First-principles data

According to DFT (PBE), rhombohedral Li2TaNbO6 (R3) (+2% isotropic strain within the (0001) plane) has a ΔE vs. the undeformed cell of 5.130 meV/atom and an average in-plane normal stress (+ tensile, − compressive) of 3.980 GPa.